With PBEsol, we obtain for BiGaO2S in No. 99 an elastic modulus C13 of 62.43 GPa, an elastic modulus C33 of 136.3 GPa, an elastic modulus C44 of 31.16 GPa, a polycrystalline Poisson's ratio ν (Hill average) of 0.316, a v_L (polycrystal) of 4.824 km s⁻¹ and a transverse acoustic velocity v_T in polycrystalline form of 2.501 km s⁻¹.